[HSE06 on r2SCAN geometries] underdense amorphous InGaZnO4 of density 4.75 g/cm³, O atom (bonded to 2 In and 1 Zn; to 2 In, 1 Ga and 1 Zn without the defect; 2.52 Å from the defect) at an O vacancy (charge +2; the missing O was bonded to 2 In and 2 Zn; nearest metals Zn at 1.9 Å, Zn at 2.3 Å, In at 2.3 Å, In at 3.0 Å and Zn at 3.3 Å) (remark: such values missed their lab check; a learned potential made the glass; the structure isn't a minimum in HSE06; includes a lasting rearrangement of the glass): ¹⁷O quadrupolar coupling constant C_Q = 6.52 MHz